Simulation summary

1. TiO₂(001) (anatase, hydroxylated, terminal OH at 4.7 nm⁻²), C atom (in C11H24N3Zr; bonded to H, 2 C and Zr; one of 5 alike) of reacted ZrCp(NMe2)3 (turned into C11H24N3Zr (with H from the slab, on O)), coverage = 0.78/nm2: PBEsol ΔSCF on r²SCAN+rVV10 geometries (remark: its lab check passed, but had no case like this; the real surface's full reconstruction is left out; other products may be lower) C 1s BE (vs. E_vac of the adsorbate-free surface, one-point calibration to experiment) 289.76 eV
2. hydroxylated α-Al₂O₃(0001) (15.3 bridging OH/nm²), C atom (in a molecule with no bond to the surface; bonded to 3 H and N; one of 4 alike) of intact adsorbed Hf(NEtMe)4, coverage = 0.73/nm2: HSE06 ΔSCF on r²SCAN+rVV10 geometries (remark: its lab check passed, but had no case like this) C 1s BE (vs. E_vac of the adsorbate-free surface, one-point calibration to experiment) 290.01 eV
3. fluorinated monoclinic HfO2(001), with 7.6 bridging F per nm², C atom (bonded to H, 2 C and Ru, and to Hf of the surface) of intact adsorbed Ru(EtCp)2, coverage 0.95 per nm²: PBEsol ΔSCF on r²SCAN+rVV10 geometries (remark: its lab check passed, but had no case like this; one of several forms of this termination; the surface is metastable, as it has a lower form) C 1s BE (vs. E_vac of the adsorbate-free surface, one-point calibration to experiment) 289.84 eV
4. bare w-ZnO(101̄0), C atom (in C4H10N; bonded to 3 H and C; one of 2 alike) of the adsorbed product of the step SiH2(NEt2)2 → SiH2(NEt2)* + NEt2*, coverage = 0.75/nm2: r²SCAN ΔSCF on r²SCAN+rVV10 geometries (remark: its lab check passed, but had no case like this; the product may have lower forms) C 1s BE (vs. E_vac of the adsorbate-free surface, one-point calibration to experiment) 289.80 eV
5. silylated SiO₂ (α-cristobalite, (101) face) with 2.4 –OSi(CH₃)₃ and 2.4 residual OH per nm², C atom (in a molecule with no bond to the surface; bonded to 2 O and C) of intact adsorbed CF3COOH, coverage = 0.61/nm2: r²SCAN ΔSCF on r²SCAN+rVV10 geometries (remark: its lab check passed, but had no case like this; one of several forms of this termination; at best metastable, as a reacted form is lower; less sure, as electrons probably drifted into a level that the hole pulls down) C 1s BE (vs. E_vac of the adsorbate-free surface, one-point calibration to experiment) 294.89 eV
6. bare W(110) slab, C atom (bonded to 3 H and C) of intact adsorbed EtI, coverage = 0.88/nm2: PBEsol ΔSCF on r²SCAN+rVV10 geometries (remark: its lab check passed, but had no case like this; at best metastable, as a reacted form is lower) binding energy of the C 1s photoemission line (zero at the Fermi level, calibrated using one measured line) 284.86 eV
7. unpassivated germanium (100) in the p(2×2) tilted-dimer structure, C atom (in C4H12NSi; bonded to 2 H, N and C; one of 2 alike) of the adsorbed product of the step SiH2(NEt2)2 → SiH2(NEt2)* + NEt2*, coverage = 0.78/nm2: PBEsol ΔSCF on r²SCAN+rVV10 geometries (remark: its lab check passed, but had no case like this; the product may have lower forms) C 1s BE (vs. E_vac of the adsorbate-free surface, one-point calibration to experiment) 290.29 eV
8. clean GaAs(110), C atom (in C2H6N; bonded to 3 H and N; one of 2 alike) of the adsorbed product of the step Ti(NMe2)4 → Ti(NMe2)3* + NMe2*, coverage = 0.74/nm2: PBEsol ΔSCF on r²SCAN+rVV10 geometries (remark: its lab check passed, but had no case like this; the product may have lower forms) C 1s BE (vs. E_vac of the adsorbate-free surface, one-point calibration to experiment) 289.98 eV
9. Ru(0001)-(2×2) with 0.25 ML of O in hcp sites, C atom (bonded to 2 H, N and C) of intact adsorbed (3-aminopropyl)triethoxysilane, coverage = 0.57/nm2: RPBE ΔSCF on r²SCAN+rVV10 geometries (remark: its lab check passed, but had no case like this) binding energy of the C 1s photoemission line (zero at the Fermi level, calibrated using one measured line) 285.92 eV
10. bare Ta(110) slab, C atom (in C4O4W; bonded to O and W, and to 3 Ta of the surface; C-O 1.40 Å, C-W 2.26 Å, C-surface Ta 2.10 to 2.38 Å; one of 2 alike) of the adsorbed product of the step W(CO)5* → W(CO)4* + CO* (earlier: W(CO)6 dissociates at its bond to CO), coverage = 0.81/nm2: PBEsol ΔSCF on r²SCAN+rVV10 geometries (remark: its lab check passed, but had no case like this; the product may have lower forms) binding energy of the C 1s photoemission line (zero at the Fermi level, calibrated using one measured line) 284.67 eV
11. Si(100)-(2×1):F with F–Si–Si–F dimers, C atom (bonded to 3 H and N; one of 10 alike) of intact adsorbed Ta(NMe2)5, coverage = 0.85/nm2: HSE06 ΔSCF on r²SCAN+rVV10 geometries (remark: its lab check passed, but had no case like this; at best metastable, as a reacted form is lower) C 1s BE (vs. E_vac of the adsorbate-free surface, one-point calibration to experiment) 291.05 eV
12. pristine C54 TiSi₂(001), C atom (in C3CoO3; bonded to O and Co, and to Ti of the surface; one of 2 alike) of reacted Co(CO)3(NO) (split into C3CoO3 (on Si and Ti), N (on Si and Ti) and O (on Si and Ti)), coverage = 0.64/nm2: r²SCAN ΔSCF on r²SCAN+rVV10 geometries (remark: its lab check passed, but had no case like this; the thin slab distorts; the surface is metastable, as it has a lower form; other products may be lower) binding energy of the C 1s photoemission line (zero at the Fermi level, calibrated using one measured line) 286.22 eV
13. clean TiN(100), C atom (bonded to 2 H, C and Ru) of intact adsorbed RuCpEt(CO)2, coverage = 0.86/nm2: r²SCAN ΔSCF on r²SCAN+rVV10 geometries (remark: its lab check passed, but had no case like this) binding energy of the C 1s photoemission line (zero at the Fermi level, calibrated using one measured line) 284.57 eV
14. (0001)-oriented β-Si₃N₄ with surface concentrations of 6.0 × 10¹⁴ NH₂/cm² and 6.0 × 10¹⁴ NH/cm², C atom (in a molecule with no bond to the surface; bonded to 2 H and 2 C) of intact adsorbed (3-aminopropyl)triethoxysilane, coverage = 0.67/nm2: HSE06 ΔSCF on r²SCAN+rVV10 geometries (remark: its lab check passed, but had no case like this) C 1s BE (vs. E_vac of the adsorbate-free surface, one-point calibration to experiment) 289.38 eV
15. hydroxylated hexagonal La₂O₃(0001) (10.0 OH/nm²), C atom (in C7H12NOZr; bonded to H, 2 C and Zr; one of 5 alike) of the adsorbed product of the step O-Zr(C5H5)(NMe2)2* + H2O → O-Zr(C5H5)(NMe2)(OH)* + HNMe2 (earlier: ZrCp(NMe2)3 binds at O-H and loses NMe2 as HNMe2), coverage = 0.83/nm2: r²SCAN ΔSCF on r²SCAN+rVV10 geometries (remark: its lab check passed, but had no case like this; one of several forms of this termination; the surface is metastable, as it has a lower form; the product may have lower forms; a little less sure, as it converged slowly) C 1s BE (vs. E_vac of the adsorbate-free surface, one-point calibration to experiment) 288.12 eV
16. a-InGaZnO₄ (6.9 OH/nm²), C atom (in C2H6AlO; bonded to 2 H, C and Al) of the adsorbed product of the step O-AlEt2* + H2O → O-AlEt(OH)* + C2H6 (earlier: AlEt3 monomer binds at O-H and loses Et as C2H6), coverage = 0.86/nm2: HSE06 ΔSCF on r²SCAN+rVV10 geometries (remark: its lab check passed, but had no case like this; one small patch, and a learned potential made the glass; the surface is metastable, as it has a lower form; the product may have lower forms) C 1s BE (vs. E_vac of the adsorbate-free surface, one-point calibration to experiment) 287.89 eV
17. clean diamond(100)-(2×1) surface with symmetric dimers, C atom (in C5H7O2; bonded to 3 H and C; one of 2 alike) of reacted acetylacetone (enol) (split into C5H7O2 (on C) and H (on C)), coverage = 0.99/nm2: r²SCAN ΔSCF on r²SCAN+rVV10 geometries (remark: other products may be lower) C 1s BE (vs. E_vac of the adsorbate-free surface, one-point calibration to experiment) 290.10 eV, C 1s binding energy shift relative to the substrate peak -0.85 eV, C 1s core-level shift excluding final-state screening, relative to the same line of the substrate -1.85 eV, C 1s core-level shift from the substrate line (final-state part only) 1.00 eV
18. bare Cu(111), C atom (bonded to 2 H, C and In) of intact adsorbed (3-dimethylaminopropyl)dimethylindium, coverage 1.14 per nm²: RPBE ΔSCF on r²SCAN+rVV10 geometries (remark: its lab check passed, but had no case like this; partly dissociated, with a bond stretched by over 18%; at best metastable, as a reacted form is lower) binding energy of the C 1s photoemission line (zero at the Fermi level, calibrated using one measured line) 283.01 eV
19. cubic (zinc-blende) ZnS(110) with a 1:1 H₂S:top-layer Zn ratio, one third of the H₂S split to SH + H, C atom (in C5H16NSi, which has no bond to the surface; bonded to 3 H and Si; one of 3 alike) of reacted SiMe3(NMe2) (turned into C5H16NSi (with H from the slab, with no bond to the surface)), coverage = 0.82/nm2: r²SCAN ΔSCF on r²SCAN+rVV10 geometries (remark: its lab check passed, but had no case like this; the surface is metastable, as it has a lower form; other products may be lower) C 1s BE (vs. E_vac of the adsorbate-free surface, one-point calibration to experiment) 290.48 eV
20. Ir(111), with a quarter layer of O in fcc hollows (2×2), C atom (bonded to O and 3 C) of intact adsorbed tBuOH, coverage 0.98 per nm²: r²SCAN ΔSCF on r²SCAN+rVV10 geometries (remark: its lab check passed, but had no case like this) binding energy of the C 1s photoemission line (zero at the Fermi level, calibrated using one measured line) 286.26 eV
21. 4H-SiC slab with a bare (112̄0) face, C atom (in C5H7O2; bonded to H and 2 C, and to C of the surface) of reacted acetylacetone (enol) (split into C5H7O2 (on C and Si) and H (on C)), coverage = 0.93/nm2: r²SCAN ΔSCF on r²SCAN+rVV10 geometries (remark: other products may be lower) C 1s BE (vs. E_vac of the adsorbate-free surface, one-point calibration to experiment) 289.75 eV, C 1s binding energy shift relative to the substrate peak 1.94 eV, C 1s core-level shift excluding final-state screening, relative to the same line of the substrate 1.13 eV, C 1s core-level shift from the substrate line (final-state part only) 0.81 eV
22. bare Si0.5Ge0.5(100), with buckled dimers (p(2×2)), C atom (in C8H13Pt; bonded to 3 H and Pt; C-Pt 2.01 Å) of reacted Pt(MeCp)Me3 (split into C8H13Pt (on Ge and Si) and CH3 (on Si)), coverage 0.82 per nm²: r²SCAN ΔSCF on r²SCAN+rVV10 geometries (remark: its lab check passed, but had no case like this; one random arrangement of the alloy; other products may be lower; less sure, as electrons probably drifted into a level that the hole pulls down) C 1s BE (vs. E_vac of the adsorbate-free surface, one-point calibration to experiment) 289.46 eV
23. clean (1̄11) face of ZrO₂ in the monoclinic phase, C atom (bonded to 2 H, N and C, and to Zr of the surface) of intact adsorbed Zr(NEtMe)4, coverage = 0.75/nm2: PBEsol ΔSCF on r²SCAN+rVV10 geometries (remark: its lab check passed, but had no case like this) C 1s BE (vs. E_vac of the adsorbate-free surface, one-point calibration to experiment) 290.69 eV
24. bare Co(0001), C atom (bonded to H, 2 C and Co; one of 5 alike) of intact adsorbed CoCp(CO)2, coverage 1.19 per nm²: PBEsol ΔSCF on r²SCAN+rVV10 geometries (remark: its lab check passed, but had no case like this) binding energy of the C 1s photoemission line (zero at the Fermi level, calibrated using one measured line) 284.51 eV